formula & symmetry & functional & remark & formation energy [eV/atom] \\
\hline
CoAg2 & P-3m1 & revPBE & not the ground state; doubtful: it includes the strain energy of another functional's geometry & 0.4 \\